First-principles data

- monoclinic InPt₂Y [P2₁/m]: PET-MAD-S 1.6 (machine-learned potential) (remark: without LO-TO splitting) maximum zone-center phonon frequency (no LO-TO splitting) 178 cm-1
- NbW4Mo [Amm2]: PET-MAD-S 1.6 (machine-learned potential) (remark: without LO-TO splitting) maximum zone-center phonon frequency (no LO-TO splitting) 226 cm-1
- tetragonal Co₃Fe₄Ni₂Pt [P4mm]: r2SCAN (remark: without LO-TO splitting) maximum zone-center phonon frequency (no LO-TO splitting) 304 cm-1
- Pd3Ni7 [C2/m]: MEAM (force field) (remark: without LO-TO splitting) maximum zone-center phonon frequency (no LO-TO splitting) 273 cm-1